| Compound | Functional | Remark | Thermochemical threshold at 0 K [eV] |
|---|---|---|---|
| the gas-phase dissociative electron attachment e⁻ + GeOCl2 → GeCl2 + O⁻ | r2SCAN-D4//ωB97X-D3(BJ) | not checked against measurements | 1.95 |
| gas-phase ion-pair formation e⁻ + La(tBu)Cl2 → LaCl2⁻ + tBu⁺ + e⁻ | ωB97M-V//ωB97X-D3(BJ) | not checked against measurements | 7.92 |